First-principles data

LAK on r2SCAN geometries predicts that an In atom (neighbours O at 2.11, 2.15, 2.18, 2.34 and 2.39 Å; H at 1.91 Å; nearest metal Ga at 2.99 Å; 1.91 Å from the defect) at an O vacancy holding one H (charge 0; as H on metal; the missing O was bonded to 2 In and 2 Zn; nearest metals Zn at 1.9 Å, In at 2.0 Å, In at 2.5 Å, Zn at 2.8 Å and In at 3.5 Å) in a-InGaZnO4 (cooling rate 270 K/ps) (remark: not checked against measurements; a learned potential made the glass; the isotropic part lacks core polarization; this form is never the stable one in HSE06) has a ¹¹⁵In Fermi contact hyperfine coupling of -12.5 MHz, a ¹¹⁵In HFCC (smallest-magnitude principal component) of -7.9 MHz, a principal value of A(¹¹⁵In) with the second-largest magnitude of -14.6 MHz and an A_max(¹¹⁵In) (hyperfine principal value of largest magnitude) of -14.8 MHz.